Calculated properties

Compound, Symmetry, Case, Functional, Lattice parameter along the a axis [angstrom], Cell parameter along the c axis [angstrom], Average distance from the dopant site to its 4 nearest neighbors [angstrom], ΔV/V (per-atom volumes) [%]
ordered Ge0.25Si0.75, "P3m1, No. 156", "gallium at the silicon position (site 9 of 9), 2.78% Ga", PBEsol, 3.875, 19.21, 2.397, 0.360